Computed values

Q: What does rSCAN give for Sc3CuGaAl2Ge2 [Amm2] (remark: doubtful: it includes the strain energy of another functional's geometry)?
A: The formation energy is -0.69 eV per atom.

Task: estimate the r²SCAN result for Si4C3Ge [I-42m] (at 5 gigapascals).
Answer: theoretical band gap 0.34 eV

Q: What does HSE06 give for Ca2Rh3Li [R-3m]?
A: The density of states within about 0.2 eV of the Fermi level is 0.261 states/eV per atom, the spin polarisation near the Fermi level is -10.78 %, the shear modulus (Hill average) is 36.58 GPa, the Young's modulus (Hill average) is 96.24 GPa, the elastic constant C11 is 183.5 GPa and the elastic constant C12 is 86.51 GPa.

Q: What does r²SCAN give for Sr2MnCdO2Se2 [Cm]?
A: The mean electron effective mass is 0.27 electron masses.